{"formula": "Zr3TiP2Se4", "sg": "Pm, monoclinic", "xc": "r2SCAN+D3(BJ)", "remark": "doubtful", "D(E) averaged from about 0.2 eV below to about 0.2 eV above EF [states/eV per atom]": 0.385}
{"formula": "V2W", "sg": "C2/m, monoclinic", "xc": "HSE12s", "D(E) averaged from about 0.4 eV below to about 0.4 eV above EF [states/eV per atom]": 0.857}
{"formula": "Y3PdIn2Al3", "sg": "P-62m, hexagonal", "xc": "SevenNet-l3i5 (machine-learned potential)", "G_VRH [GPa]": 28.07, "isotropic Young's modulus in the Voigt–Reuss–Hill (VRH) scheme [GPa]": 74.65, "elastic stiffness constant C11 [GPa]": 101.6, "elastic stiffness constant C12 [GPa]": 57.47, "elastic stiffness constant C13 [GPa]": 56.42, "elastic stiffness constant C33 [GPa]": 114.8}
{"formula": "CuHg2InTe4", "sg": "Cm, monoclinic", "case": "(010) in-plane biaxial strain of +1.2%", "xc": "MACE-MPA-0 (machine-learned potential)", "strain energy [meV/atom]": 1.817, "half-trace of the in-plane stress tensor (compression negative) [GPa]": 0.713}
{"formula": "La2Ag4ZnIn3", "sg": "Amm2, orthorhombic", "xc": "HSE06", "remark": "doubtful: this method may have relaxed the cell to another structure than the given one", "D(E) averaged from about 0.4 eV below to about 0.4 eV above EF [states/eV per atom]": 0.486}
{"formula": "ZrMo3N2", "sg": "Amm2", "xc": "SevenNet-0 (machine-learned potential)", "formation energy per atom [eV atom⁻¹]": -0.59}
{"formula": "Pd5Sn", "sg": "C2/m, monoclinic", "xc": "r²SCAN", "D(E) averaged from about 0.2 eV below to about 0.2 eV above EF [states/eV per atom]": 0.514}
{"formula": "Ag2Sc2SSe3", "sg": "C2, monoclinic", "xc": "HISS", "Debye temperature (elastic) [K]": 170.3}
{"formula": "YPbO2Cl", "sg": "I4mm, tetragonal", "xc": "r²SCAN", "CBM effective mass [m0]": 0.55}
{"formula": "BaMgPH", "sg": "P6_3mc, hexagonal", "case": "(0001) in-plane biaxial strain of -3%", "xc": "WC", "computed band-gap energy [eV]": 0.94}
{"formula": "Heusler TiCo2Sn", "sg": "Fm-3m, cubic", "xc": "PBEsol", "remark": "without LO-TO splitting", "maximum zone-center phonon frequency (no LO-TO splitting) [cm^-1]": 229}
{"formula": "PdPt4Ag4", "sg": "I4/mmm, tetragonal", "xc": "MACE-MPA-0 (machine-learned potential)", "G_VRH [GPa]": 44.64, "isotropic Young's modulus in the Voigt–Reuss–Hill (VRH) scheme [GPa]": 121.3, "elastic stiffness constant C11 [GPa]": 219.3, "elastic stiffness constant C12 [GPa]": 90.74, "elastic stiffness constant C13 [GPa]": 124.2, "elastic stiffness constant C33 [GPa]": 178.0}